Y6SbAs3Se2 in C2/m; r2SCAN+rVV10; L*: 59; redness (a*): -1; b*: -8; C*_ab: 8
LaAuSi2 in Cmcm; r2SCAN; L*: 78; redness (a*): -1; b*: -1; C*_ab: 2
Sr2Pd6BAs in R-3m; r2SCAN; L*: 76; redness (a*): -2; b*: 9; C*_ab: 9
Ta6Mo5Sn in Immm; r2SCAN; L*: 79; redness (a*): 1; b*: 2; C*_ab: 3
Ta4CrMn3 in P4/mmm; r2SCAN; L*: 80; redness (a*): 0.00; b*: -2; C*_ab: 2
SrPdAg in Cmcm; r2SCAN; L*: 77; redness (a*): 3; b*: 16; C*_ab: 17
SrCaN in P21/m; r2SCAN+rVV10; L*: 52; redness (a*): 3; b*: -6; C*_ab: 7
Sr2PdCu4Si3 in P-4m2; r2SCAN; L*: 77; redness (a*): 6; b*: 1; C*_ab: 6
CaHfPd6 in P4/mmm; r2SCAN; L*: 80; redness (a*): -5; b*: -1; C*_ab: 5
Sc2Mg2Cu2AuZn in P-4m2; r2SCAN; L*: 74; redness (a*): 8; b*: 11; C*_ab: 13
NiIr2Cu in P4mm; r2SCAN; L*: 88; redness (a*): -1; b*: 5; C*_ab: 5
C15 CaAl2 in Fd-3m; r2SCAN; L*: 77; redness (a*): 8; b*: -9; C*_ab: 12